DFT results

A defect pair of a silicon-on-indium substitution and a cadmium-on-indium substitution in InP (charge state 0, Cs symmetry) was studied in RPBE at r²SCAN's lattice (remark: further local modes may be missing), where its Si–P separation averaged over 4 neighbours of the defect's silicon atom (64-site supercell, single-k-point sampling) equals 2.307 Å.